Computed values

According to RPBE against the same mixture relaxed again, ZnV₂TiC₂ [P6₃/mmc] (compare: mixture) has a RPBE energy relative to the mixture of competing phases of -3 meV per atom.
At the HSE06 level, PdZn₂O₄ [Cmmm] shows a calculated bandgap of 2.86 eV.